When K2HgSnSe4 in I-42m is calculated with r²SCAN+rVV10 shifted to the HSE06 gap, the refractive index at 589 nm (across c) is 2.64 and the refractive index at 589 nm (along c) is 2.99.

We ran r²SCAN+rVV10 shifted to the HSE06 gap on C4H4O2 in P-1 and found that its refractive index at 589 nm (at 25° from b) is 1.46, its refractive index at 589 nm (at 22° from c) is 1.61 and its refractive index at 589 nm (at 49° from a) is 2.06.

When Cs2CeAsS3Cl2 in Pnma is calculated with r²SCAN+rVV10 shifted to the HSE06 gap, the refractive index at 589 nm (along a) is 1.94, the refractive index at 589 nm (along b) is 2.05 and the refractive index at 589 nm (along c) is 1.97.

We ran r²SCAN shifted to the HSE06 gap on lanthanum selenite in P-1 and found that its refractive index at 589 nm (at 42° from b) is 1.82, its refractive index at 589 nm (at 4° from a) is 1.88 and its refractive index at 589 nm (at 50° from c) is 1.96.

When C11H11IN4O in P-1 is calculated with r²SCAN+rVV10 shifted to the HSE06 gap, the refractive index at 589 nm (at 39° from b) is 1.63, the refractive index at 589 nm (at 34° from a) is 2.04 and the refractive index at 589 nm (at 46° from c) is 2.18.

When tetragonal magnesium cobalt hydride is calculated with r²SCAN shifted to the HSE06 gap, the refractive index at 589 nm (across c) is 2.56 and the refractive index at 589 nm (along c) is 3.13.

We ran r²SCAN shifted to the HSE06 gap on Tl2Ag2TeS4 in C2/m and found that its refractive index at 589 nm (at 7° from c) is 4.01, its refractive index at 589 nm (along b) is 4.69 and its refractive index at 589 nm (nearly perpendicular to the bc plane) is 5.26.

When Bi3O4Cl in P4/mmm is calculated with r²SCAN shifted to the HSE06 gap, the refractive index at 589 nm (across c) is 2.48 and the refractive index at 589 nm (along c) is 2.36.

When Ca3Fe2W2O12 in R3m is calculated with r²SCAN+U shifted to the HSE06 gap, the refractive index at 589 nm (across c) is 2.30 and the refractive index at 589 nm (along c) is 2.26.

We ran r²SCAN+rVV10 shifted to the HSE06 gap on Cs3KBi2O5 in Cm and found that its refractive index at 589 nm (at 10° from a) is 1.86, its refractive index at 589 nm (nearly perpendicular to the ab plane) is 1.94 and its refractive index at 589 nm (along b) is 1.94.

When KTaVO5 in C2/c is calculated with r²SCAN+U shifted to the HSE06 gap, the refractive index at 589 nm (at 26° from a) is 2.09, the refractive index at 589 nm (along b) is 2.20 and the refractive index at 589 nm (at 50° from c) is 2.30.

In the lab, SnTe (Fm-3m) shows a refractive index of 6.5. In the lab, SnTe (rock salt, Fm-3m) shows a refractive index of 6.5 (300 K). When tin telluride in R3m is calculated with r²SCAN+rVV10 shifted to the HSE06 gap, the refractive index at 589 nm (across c) is 3.60 and the refractive index at 589 nm (along c) is 3.87.

We ran r²SCAN+U+rVV10 shifted to the HSE06 gap on K2TlVCl6 in P-1 and found that its refractive index at 589 nm (at 31° from b) is 1.82, its refractive index at 589 nm (at 18° from a) is 1.85 and its refractive index at 589 nm (at 56° from c) is 1.87.

We ran r²SCAN+U shifted to the HSE06 gap on Mn2NbV3O12 in Pm and found that its refractive index at 589 nm (at 4° from a) is 2.45, its refractive index at 589 nm (along b) is 2.46 and its refractive index at 589 nm (nearly perpendicular to the ab plane) is 2.79.

When Pb2Cu2Br7 in C2/m is calculated with r²SCAN+rVV10 shifted to the HSE06 gap, the refractive index at 589 nm (at 13° from a) is 0.33, the refractive index at 589 nm (at 22° from c) is 1.88 and the refractive index at 589 nm (along b) is 2.08.

We ran r²SCAN shifted to the HSE06 gap on Cs2Ga3(As3O10)(AsO4)2 in C2/c and found that its refractive index at 589 nm (at 21° from c) is 1.70, its refractive index at 589 nm (along b) is 1.70 and its refractive index at 589 nm (at 25° from a) is 1.73.

We ran r²SCAN shifted to the HSE06 gap on Ag2SnGeS4 in Pmn2_1 and found that its refractive index at 589 nm (along a) is 3.83, its refractive index at 589 nm (along b) is 2.77 and its refractive index at 589 nm (along c) is 2.89.

We ran r²SCAN+U shifted to the HSE06 gap on Fe2SnCl6 in C2/m and found that its refractive index at 589 nm (at 11° from a) is 2.07, its refractive index at 589 nm (along b) is 2.08 and its refractive index at 589 nm (at 12° from c) is 2.09.

When Ba5Ge2Br2 in Cmce is calculated with r²SCAN+rVV10 shifted to the HSE06 gap, the refractive index at 589 nm (along a) is 2.93, the refractive index at 589 nm (along b) is 2.71 and the refractive index at 589 nm (along c) is 2.80.

We ran r²SCAN shifted to the HSE06 gap on cesium iodate in Pmn2_1 and found that its refractive index at 589 nm (along a) is 1.95, its refractive index at 589 nm (along b) is 1.90 and its refractive index at 589 nm (along c) is 1.83.

We ran r²SCAN shifted to the HSE06 gap on Bi3O4Br in Pnna and found that its refractive index at 589 nm (along a) is 2.37, its refractive index at 589 nm (along b) is 2.33 and its refractive index at 589 nm (along c) is 2.35.

We ran r²SCAN+U shifted to the HSE06 gap on Mn7(HPO4)4(PO4)2 in P-1 and found that its refractive index at 589 nm (at 29° from a) is 1.67, its refractive index at 589 nm (at 43° from c) is 1.68 and its refractive index at 589 nm (at 39° from b) is 1.70.

When Ba2NiTeO6 in R-3m is calculated with r²SCAN+U shifted to the HSE06 gap, the refractive index at 589 nm (across c) is 1.98 and the refractive index at 589 nm (along c) is 2.01.

We ran r²SCAN shifted to the HSE06 gap on BiAlO3 in P2_1/c and found that its refractive index at 589 nm (along b) is 2.05, its refractive index at 589 nm (at 14° from c) is 2.08 and its refractive index at 589 nm (at 42° from a) is 2.16.